MgZnO2 [R-3m]; PBE (remark: doubtful: it includes the strain energy of another functional's geometry); E − E(C2/m ordering) 2.828 meV atom⁻¹